DFT results

When cubic zinc-blende GaN with 4.17% of the cations substituted by Mg and 4.17% by Si (stress-free, one quasi-random Ga44Mg2Si2N48 cell) is calculated with LDA (remark: not checked against measurements), the energy referenced to the wurtzite polymorph is 18.3 meV per formula unit.